r2SCAN+rVV10 predicts that polar orthorhombic (Pca21) Hf0.75Zr0.25O2 with Ca on 6.25% of the cation sites and compensating vacancies on 3.12% of the O sites (stress-free, one quasi-random Hf23Zr7Ca2O62 cell) (remark: not checked against measurements) has an average high-frequency dielectric constant ε_∞ of 4.68.

r2SCAN+rVV10 predicts that an isolated W atom adsorbed on Ru(0001) covered by two pseudomorphic Cu overlayers (remark: not checked against measurements; the adatom is metastable, as it's lower once it enters or rearranges the surface; it's partly embedded in the top layer; functionals disagree on its spin; the added element's arrangement is assumed) has an E_d (hopping, easiest direction) of 0.349 eV and an activation energy for adatom exchange with a surface atom of 0.180 eV.

PBEsol ΔSCF on r2SCAN+rVV10 geometries gives a Ti atom (in C6H18N3Ti; bonded to 3 N, and to Si of the surface) of the adsorbed product of the step Si-H* + Ti(NMe2)4 → Si-Ti(NMe2)3* + HNMe2 on Si0.5Ge0.5(100)-(2×1), with one H on each dimer atom (coverage 0.82 per nm²) (remark: not checked against measurements; one random arrangement of the alloy; the product may have lower forms; less sure for a transition metal in a compound) a core-level Ti 2p3/2 binding-energy shift (relative to Ti bonded to 4 N in gaseous Ti(NMe2)4) of -0.34 eV.

binary-encounter-Bethe (BEB) theory on G0W0 levels//ωB97X-D3(BJ) predicts that gaseous AgCl(NH3) (name: amminechlorosilver) (remark: not checked against measurements) has a Maxwellian electron-impact ionization rate coefficient at T_e = 2 eV of 6.2e-16 m³/s, a Maxwellian electron-impact ionization rate coefficient at T_e = 3 eV of 4.2e-15 m³/s, a Maxwellian electron-impact ionization rate coefficient at T_e = 5 eV of 2.3e-14 m³/s and a Maxwellian electron-impact ionization rate coefficient at T_e = 10 eV of 1e-13 m³/s.

RPBE//r2SCAN+rVV10 predicts that the ligand transfer F* + B(CH3)3 → CH3* + BF(CH3)2, which hands CH3 to a top Al atom (originally bonded to 5 F) on (11-20) facet of α-AlF3 (1.39 nm² cell) (remark: not checked against measurements) has an adsorption energy E_ads prior to reaction, with negative values for exothermic adsorption of 0.51 eV, a net reaction energy including product desorption, relative to the separated reactants of 0.27 eV, a reaction energy from the separated reactants to the adsorbed products, before desorption of 0.52 eV and a desorption energy of the volatile product of -0.26 eV.

r2SCAN gives Re(Al) in Al3Sc in Pm-3m (remark: not checked against measurements) a dissolution energy of Re with elemental bulk Re and Al as reference states of 0.46 eV.

transition-state theory on r2SCAN+rVV10 predicts that the reaction Ta-O + CH3OH → Ta-OCH3 + H-O of one molecule with one Ta-O bond in non-crystalline Ta2O5 (at one 1.9 Å bond picked for a low transition state, with the attacked Ta bonded to 6 O, and the leaving O to 2 Ta at an angle of 130° to the bond) (remark: not checked against measurements; a learned potential made the glass; other bonds change too; the attacked bond doesn't fully break; no tunnelling or back reaction) has a log10 of the pre-exponential factor in s⁻¹ at 25 °C, including the zero-point contribution of 14.8, a log10 of the pre-exponential factor in s⁻¹ at 400 °C, including the zero-point contribution of 13.8 and a log10 of the pre-exponential factor in s⁻¹ at 900 °C, including the zero-point contribution of 13.6.

HSE06 on r2SCAN geometries gives an In atom (neighbours O at 2.07, 2.07, 2.08, 2.09 and 2.18 Å; nearest metal Zn at 3.22 Å; 2.63 Å from the defect) at interstitial H (charge +1; as a hydroxyl; nearest metals Zn at 2.4 Å, In at 2.6 Å, In at 2.7 Å, In at 2.7 Å and Zn at 3.0 Å) in a-In-Zn-O (cation ratio In:Zn = 2:1) (remark: such values missed their lab check, which had only other elements; a learned potential made the glass; includes a lasting rearrangement of the glass) a ¹¹⁵In NMR quadrupolar coupling parameter C_Q of 180 MHz and a η_Q of 0.64.

r2SCAN molecular dynamics predicts that one impact of a neutral 50 eV Ar atom on β-phase Si3N4(0001), clean and reconstructed (incident at 75° from the normal, on a line that passes 0.98 Å from N at the top and 1.38 Å from Si 0.6 Å below the top, slab at 0 K, depths below the host's highest atom, negative above it) (remark: one trajectory, not a mean) has a PE gain (t = 25.9 fs) of 0.26 eV, a PE gain (t = 30.1 fs) of 0.40 eV, a PE gain (t = 53.9 fs) of 8.76 eV, a PE gain (t = 75 fs) of 8.80 eV, a PE gain (t = 99.2 fs) of 7.21 eV and a PE gain (t = 128.1 fs) of 5.65 eV.

ωB97M-V/SMD//B3LYP-D4 predicts that the aq. reaction producing SiH3(OH) + TiF(OH)(OSiH3)2 from HF + Ti(OH)(OSiH3)3 (undissociated molecules at 1 mol/L in pure water, no explicit solvent) (remark: checked against only a few measurements; the continuum hydrates HF too weakly) has a Gibbs free energy of reaction at 25 °C of -30.3 kJ mol⁻¹ and an electronic energy change of the reaction of -28.5 kJ mol⁻¹.

optB88-vdW//rev-vdW-DF2 gives BHF2* dissociation to BF2* + H* at the (111) surface of platinum (remark: not checked against measurements) a ΔE_rxn (species adsorbed separately) of -1.16 eV.

rev-vdW-DF2 gives the dissociation of adsorbed SiH2I2 into adsorbed SiH2I and adsorbed I on the Si-terminated (011) surface of MnP-type RhSi (b < a < c setting) precovered with 8.8 Cl per nm² (1.58 nm² cell) (remark: this method missed its lab check on clean surfaces' barriers; a lower path may have been missed; any barrier to entering the layer is left out) a transition-state level on the energy profile, with the gas-phase reactant as zero of 0.19 eV.

r2SCAN+rVV10 predicts that isolated Zr atom on substrate-free 1H-MoSe2 single layer with two side-by-side through-thickness Se divacancies (at the transition state for passing through) has an E_def of the sheet of 0.91 eV.

HSE06 predicts that the F(O)-F(O) associate in ferroelectric orthorhombic HfO2 (charge +1, spin 1/2, on the O site with 3 Hf at a mean 2.10 Å and the O site with 3 Hf at a mean 2.10 Å, about C1 symmetry, nucleus: Hf with 7 O at 2.06 to 2.23 Å, 3.33 Å from the atom with the most spin) (remark: this charge is never the stable one; the electron may be partly the host's own) has a site spin magnetisation (Voronoi-cell integration) of 0.063 electrons, a p-orbital spin population in the atom's PAW sphere of 0.001 electrons and a d-projected spin magnetization within the atom's PAW sphere of 0.051 electrons.

optB88-vdW//rev-vdW-DF2 predicts that hydrogen atom transfer from adsorbed SiH3N(C(CH3)(NCH(CH3)2))(CH(CH3)2) to the Cu(111) surface leaving adsorbed SiH2N(C(CH3)(NCH(CH3)2))(CH(CH3)2) (remark: the same calculation in rev-vdW-DF2 missed its lab check; a lower, chelated state may have been missed) has an activation energy (E_a) relative to the adsorbed reactant state of 0.06 eV.

ωB97M-V//r2SCAN+rVV10 predicts that the etch step *Ga + *OH + HCl(g) → *Ga-Cl + H2O(g) (HCl turning OH into H2O) on OH/H-terminated GaAs(110) (OH on every top Ga, H on every top As) (1.35 nm² cell) (remark: not checked against measurements; a higher saddle may lie on the way; the saddle covers only a later part of the step; the saddle covers only part of the step; the surface is metastable, as it has a lower form) has an E_TS − E_products(ads) of 0.53 eV.

r2SCAN gives an H atom (of a hydroxyl; nearest O at 0.994 and 1.72 Å; its O has Ga at 1.87 Å (which has 5 O), In at 2.16 Å (6 O)) at interstitial H (charge -1; as a hydroxyl; nearest metals Ga at 2.4 Å, In at 2.6 Å, Ga at 2.8 Å, In at 3.0 Å and In at 3.1 Å) in amorphous In-Ga oxide (In:Ga = 2:1) (remark: such values missed their lab check, which had only other elements; a learned potential made the glass; metals trap two of the electrons, and in HSE06 such forms are almost never as stable as charge +1) a C_Q(²H) of 0.206 MHz and a η_Q of 0.07.

RPBE//rev-vdW-DF2 gives the reaction Co(iPr-amd)2* → Co(CH3CH(CH3)NC(CH2)NCH(CH3)CH3)(iPr-amd)* + H* on Si-terminated CoSi2(111) precovered with 4.0 CH3 per nm² (1.49 nm² cell, iPr-amd: N,N'-diisopropylacetamidinate) (remark: may be bound too weakly, as this method favours another spin; the reactant is unbound in this method, so this means little) an activation energy (E_a) relative to the adsorbed reactant state of 2.26 eV.

r2SCAN+rVV10 predicts that a single W atom adsorbed on the Rh(111) surface at 1/4 ML N coverage (remark: not checked against measurements; the slab's magnetism may be an artefact; the added element's arrangement is assumed) has an E_d (hopping, easiest direction) of 1.506 eV.

r2SCAN predicts that an In atom (bonded to 5 O; to 6 O without the defect; 3.21 Å from the defect) at interstitial H (charge +1; as a hydroxyl; nearest metals Zn at 2.4 Å, Zn at 2.4 Å, Zn at 2.5 Å, In at 2.7 Å and Zn at 2.8 Å) in amorphous In-Ga-Zn oxide (In:Ga:Zn = 1:1:2) (remark: not checked against measurements; a learned potential made the glass; includes a lasting rearrangement of the glass; without the cell's charged background, about 0.2 eV higher per unit of positive charge; with the core hole its sign may differ) has an initial-state In 1s core-level binding energy shift relative to the In average in the defect-free film of -0.32 eV and an initial-state chemical shift of the In 1s XPS binding energy from the same atom's defect-free value of -0.04 eV.

ωB97X-D3(BJ) predicts that gaseous Ta(CH2SiMe3)Cl4⁻ (doublet, anion of: tetrachloro(trimethylsilylmethyl)tantalum) has a ZPVE of 3.884 eV.

HISS gives V_O near the a-Al2O3/bixbyite-In2O3(001) interface (1.1 Å into the amorphous Al2O3 from interface 2, at a site bonded to 3 Al + 1 In) (remark: one site in one model; a nearby site is lower; a lower state of another sort isn't counted; not converged with the cell's size; a charge may be bound only by the small cell; a lower structure may be missing; the same calculation in HSE06 missed its lab check) a U_eff = E(q+1) + E(q−1) − 2E(q) at q = +1 of -1.21 eV.

HSE06 on r2SCAN geometries predicts that hydrogen interstitial at the 90° Shockley partial in C in Fd-3m (Burgers vector 1/6⟨112⟩, line along ⟨110⟩, glide plane (111), core structure: glide set, with the double-period reconstruction, one defect per 10.1 Å of line) (remark: the same calculation in r2SCAN missed its lab check in Si) has a defect–dislocation interaction energy at defect charge q = 0, with attraction counted as positive of 2.93 eV, a defect–dislocation interaction energy at defect charge q = +1, with attraction counted as positive of 2.32 eV and a defect–dislocation interaction energy at defect charge q = -1, with attraction counted as positive of 3.48 eV.

r2SCAN molecular dynamics gives the recoil ejection of SiF(OH) from the surface of amorphous SiO2 bearing free OH, reconstructed and then loaded with 0.7 HF per square nanometre (kick along the outward normal to the group SiF(OH) as a whole, which has 2 Si-O bonds to the surface and whose Si lies 1.39 Å below the highest atom, 1.45 nm² cell at 0 K) (remark: not checked against measurements; a learned potential made the glass; the threshold for a recoil of one of its atoms alone could be quite different) a threshold recoil energy for ejection of Si as SiFO(OH) of 18.1 eV.